Task: estimate the r²SCAN result for intermetallic Ba₃Ag₂In (Cmmm).
Answer: plasma frequency 3.32 eV, rms Fermi velocity 4.94 ×10⁵ m/s, resistivity times mean free path 23.1 ×10⁻¹⁶ Ω m², lowest plasma frequency 2.66 eV, highest plasma frequency 3.82 eV and resistivity times mean free path along best axis 18.5 ×10⁻¹⁶ Ω m²

Task: estimate the r²SCAN result for Ti₄ZnN₂ (titanium zinc nitride) (Cmcm).
Answer: plasma frequency 3.02 eV, rms Fermi velocity 3.56 ×10⁵ m/s, resistivity times mean free path 19.8 ×10⁻¹⁶ Ω m², lowest plasma frequency 1.96 eV, highest plasma frequency 3.95 eV and resistivity times mean free path along best axis 11.3 ×10⁻¹⁶ Ω m²

Q: What does r2SCAN+rVV10 give for Na₂MnNpTe₄ (sodium manganese neptunium telluride) (P2/m)?
A: The plasma frequency is 1.65 eV, the rms Fermi velocity is 2.97 ×10⁵ m/s, the resistivity times mean free path is 58.6 ×10⁻¹⁶ Ω m², the lowest plasma frequency is 0.84 eV, the highest plasma frequency is 2.22 eV and the resistivity times mean free path along best axis is 38.3 ×10⁻¹⁶ Ω m².

Q: What does r²SCAN give for intermetallic Nb₃Mn₈Zn (Cm)?
A: The plasma frequency is 1.72 eV, the rms Fermi velocity is 1.54 ×10⁵ m/s, the resistivity times mean free path is 27.6 ×10⁻¹⁶ Ω m², the lowest plasma frequency is 1.53 eV, the highest plasma frequency is 1.84 eV and the resistivity times mean free path along best axis is 24.0 ×10⁻¹⁶ Ω m².

Q: What does r²SCAN give for intermetallic La₄RuCd (F-43m)?
A: The plasma frequency is 1.45 eV, the rms Fermi velocity is 1.52 ×10⁵ m/s and the resistivity times mean free path is 38.5 ×10⁻¹⁶ Ω m².

Q: What does r²SCAN give for intermetallic IrGa₅ (I4/mcm)?
A: The plasma frequency is 3.41 eV, the rms Fermi velocity is 4.67 ×10⁵ m/s, the resistivity times mean free path is 21.7 ×10⁻¹⁶ Ω m², the lowest plasma frequency is 3.30 eV, the highest plasma frequency is 3.62 eV and the resistivity times mean free path along best axis is 19.5 ×10⁻¹⁶ Ω m².

Q: What does r²SCAN give for intermetallic Ag₁₂Au₃In (P4/mmm)?
A: The plasma frequency is 7.19 eV, the rms Fermi velocity is 11.5 ×10⁵ m/s, the resistivity times mean free path is 11.4 ×10⁻¹⁶ Ω m², the lowest plasma frequency is 7.19 eV, the highest plasma frequency is 7.20 eV and the resistivity times mean free path along best axis is 11.2 ×10⁻¹⁶ Ω m².

Q: What does r²SCAN give for CaCe2RhPt2Pb3 (Amm2)?
A: The plasma frequency is 2.16 eV, the rms Fermi velocity is 2.36 ×10⁵ m/s, the resistivity times mean free path is 31.7 ×10⁻¹⁶ Ω m², the lowest plasma frequency is 1.21 eV, the highest plasma frequency is 3.01 eV and the resistivity times mean free path along best axis is 17.1 ×10⁻¹⁶ Ω m².

Q: What does r²SCAN give for Ba8Au5Ge (I-4)?
A: The plasma frequency is 1.32 eV, the rms Fermi velocity is 1.82 ×10⁵ m/s, the resistivity times mean free path is 55.9 ×10⁻¹⁶ Ω m², the lowest plasma frequency is 1.23 eV, the highest plasma frequency is 1.48 eV and the resistivity times mean free path along best axis is 45.8 ×10⁻¹⁶ Ω m².

Task: estimate the r²SCAN result for ZrAgSi (zirconium silver silicide) (P-6m2).
Answer: plasma frequency 2.61 eV, rms Fermi velocity 2.86 ×10⁵ m/s, resistivity times mean free path 22.4 ×10⁻¹⁶ Ω m², lowest plasma frequency 2.28 eV, highest plasma frequency 3.17 eV and resistivity times mean free path along best axis 13.5 ×10⁻¹⁶ Ω m²

Task: estimate the r²SCAN result for intermetallic ScZrGa₃ (Cmcm).
Answer: plasma frequency 4.18 eV, rms Fermi velocity 5.17 ×10⁵ m/s, resistivity times mean free path 15.3 ×10⁻¹⁶ Ω m², lowest plasma frequency 2.79 eV, highest plasma frequency 5.77 eV and resistivity times mean free path along best axis 8.48 ×10⁻¹⁶ Ω m²

Q: What does r²SCAN give for intermetallic RhPtAu₂ (P4mm)?
A: The plasma frequency is 4.69 eV, the rms Fermi velocity is 4.65 ×10⁵ m/s, the resistivity times mean free path is 12.0 ×10⁻¹⁶ Ω m², the lowest plasma frequency is 4.18 eV, the highest plasma frequency is 4.92 eV and the resistivity times mean free path along best axis is 10.1 ×10⁻¹⁶ Ω m².